DFT results

Within BEEF-vdW, Au4InSb3 (Cmmm, no. 65) (biaxial ε_∥ = -0.75%, (010) plane) is found to have a DOS near E_F (about ±0.2 eV) of 0.508 states/eV per atom, an elastic strain energy of 0.987 meV per atom and a direction-averaged in-plane stress σ_ip (positive for tension) of -0.990 GPa.